compound; space group; theory; result
La₃Pt₄Si₄; Immm, no. 71; DFT (r2SCAN); "total DOS at the Fermi energy calculated with SOC 0.59 per eV per atom; E_coh with spin-orbit coupling 5.80 eV per atom"
LiAc₃Mn₂O₉; P3̄m1, no. 164; r2SCAN+U; "shortest Mn–O distance 1.84 Å; shortest Li–O distance 2.06 Å; shortest Ac–O distance 2.74 Å"